Simulation summary

DFT (PBEsol) predicts that Li2HfPt2Ag (P4/mmm) has a ΔEf of -0.66 eV atom⁻¹.
When AlSb (F-43m) is measured, the formation enthalpy is -50.4 kJ/mol (298 K). HSEsol predicts that aluminum antimonide (F-43m) has a ΔEf of -0.26 eV atom⁻¹.
r2SCAN meta-GGA gives ZrNb13N (P4/mmm) a ΔEf of -0.24 eV atom⁻¹.
HSE06 hybrid DFT gives MgInAsSe (Pmm2) a ΔEf of -0.84 eV atom⁻¹.
r2SCAN meta-GGA gives Ti6In2N (I4/mmm) a ΔEf of -0.63 eV atom⁻¹.
r²SCAN+rVV10 gives ordered AgMg2.5Cd1.5I9 (C2) a ΔEf of -0.91 eV atom⁻¹.
r²SCAN+rVV10 gives Na2B14P2O5N14H2 (P-1) a ΔEf of -1.52 eV atom⁻¹.
r²SCAN+rVV10 gives Zr2CS2 (P-3m1) a ΔEf of -1.39 eV atom⁻¹.